DFT-HSE06 gives TiReS4 in P-3m1 (at 3 GPa) a calculated VBM–CBM gap of 0.00 eV. SOGGA11 gives MgHgSi$_2$P$_4$ in I$\bar{4}$ a calculated VBM–CBM gap of 1.20 eV.